Calculated properties

formula & system & theory & remark & energy of the molecule beside the bond before it reacts (relative to the free gas and the empty glass) [eV] \\
\hline
amorphous As2Se3 & reaction As-Se + NH3 → As-NH2 + H-Se of one molecule with one As-Se bond, at one 2.46 Å bond picked for a low transition state, with the attacked As bonded to 3 Se, and the leaving Se to 2 As at an angle of 91° to the bond & r2SCAN+rVV10 & not checked against measurements; a learned potential made the glass & -0.30 \\
amorphous ZnSnO3 & reaction Zn-O + H2 → Zn-H + H-O of one molecule with one Zn-O bond, at one 2 Å bond picked for a low transition state, with the attacked Zn bonded to 4 O, and the leaving O to 1 Zn and 2 Sn at angles of 102° and 117° to the bond & PBE0-D3(BJ) on r2SCAN+rVV10 geometries & not checked against measurements; a learned potential made the glass; other bonds change too; the search is unsure in glasses with a metal & 0.48 \\
amorphous phosphosilicate with a 1:8 phosphorus-to-silicon atom ratio (represented by Si$_{32}$P$_{4}$O$_{74}$) & reaction P=O + H2 → P(H)-OH of one molecule with one P=O bond, at a representative 1.45 Å P=O bond, attack at the P of the PO₄ unit with bonds of 1.45, 1.55, 1.58 and 1.58 Å, double-bond O linked to 1 P & PBE0-D3(BJ) on r2SCAN+rVV10 geometries & not checked against measurements; the glass is a bond-switching model & -0.14 \\
borophosphosilicate glass (Si$_{28}$B$_{6}$P$_{4}$O$_{75}$, B:P:Si = 3:2:14) & reaction P-O + HBr → P-Br + H-O of one molecule with one P-O bond, at a representative 1.56 Å P–O bond, attacked P coordinated by 4 O, leaving O by 1 P and 1 Si, P–O–Si angle 143° & rev-vdW-DF2 on r2SCAN+rVV10 geometries & not checked against measurements; the glass is a bond-switching model; includes a lasting rearrangement of the glass & -0.37 \\
Si$_{32}$C$_{16}$O$_{48}$H$_{32}$ model of organosilicate glass (SiCOH) in which one bridge in four is CH$_{2}$ & reaction Si-O + CH3OH → Si-OCH3 + H-O of one molecule with one Si-O bond, for one representative 1.62 Å Si–O bond, attacked Si coordinated by 4 O, leaving O by 2 Si, Si–O–Si angle 128° & PBE0-D3(BJ) on r2SCAN+rVV10 geometries & not checked against measurements; the glass is a bond-switching model & -0.50 \\
hydrogenated amorphous silicon carbide (a-SiC:H, 42 at.% H, Si$_{40}$C$_{44}$H$_{60}$ cell) & reaction Si-C + HBr → Si-Br + H-C of one molecule with one Si-C bond, at a 1.89 Å bond chosen for low product energy, attacked Si: 4 C, leaving C: 1 H + 3 Si at 84°, 113° and 116° to the bond & r2SCAN+rVV10 & not checked against measurements; the glass is a bond-switching model & 0.28 \\
glassy GeSe$_{2}$ & reaction Se-Se + HCl → Se-Cl + H-Se of one molecule with one Se-Se bond, at one 2.44 Å bond picked as typical, with the attacked Se bonded to 1 Ge and 1 Se, and the leaving Se to 1 Ge and 1 Se at an angle of 93° to the bond & rev-vdW-DF2 on r2SCAN+rVV10 geometries & not checked against measurements; a learned potential made the glass & -0.48 \\
amorphous Hf2Si2O5N2 & reaction Hf-O + HCl → Hf-Cl + H-O of one molecule with one Hf-O bond, at one 2.02 Å bond picked for a low transition state, with the attacked Hf bonded to 3 O and 2 N, and the leaving O to 1 Si and 1 Hf at an angle of 104° to the bond & r2SCAN on r2SCAN+rVV10 geometries & not checked against measurements; a learned potential made the glass; the search is unsure in glasses with a metal & 0.50 \\
glassy In$_{2}$O$_{3}$ & reaction In-O + H2 → In-H + H-O of one molecule with one In-O bond, for a single typical 2.23 Å bond, target In 6-fold coordinated by O, leaving O 4-fold by In at 101°, 103° and 114° to the bond & PBE0-D3(BJ) on r2SCAN+rVV10 geometries & not checked against measurements; a learned potential made the glass; other bonds change too; the search is unsure in glasses with a metal & 1.09 \\
amorphous Si4O5N2 & reaction Si-O + H2 → Si-H + H-O of one molecule with one Si-O bond, at one 1.69 Å bond picked for a low transition state, with the attacked Si bonded to 3 N and 1 O, and the leaving O to 2 Si at an angle of 94° to the bond & rev-vdW-DF2 on r2SCAN+rVV10 geometries & not checked against measurements; a learned potential made the glass & -0.03 \\